Crystal & System & Functional & Mean distance to the nearest neighbour [Å] & Height between the outermost atoms [Å] & Shortest distance from Te to its first shell of neighbours [Å] & Longest distance from Te to its first shell of neighbours [Å] \\
\hline
WMoTe4 & sheet, +0.8% biaxial strain in its plane & DFT-PBEsol & 2.711 & 3.591 & 2.710 & 2.715 \\